compound  space group  case  theory  calculated band gap [eV]  lab value
4H-SiC  P6_3mc  (10-10)-oriented surface, 10.7 Å film, hydrogen-capped  BLYP  2.87  bulk SiC (4H, P63mc): band gap 3.26 eV (300 K)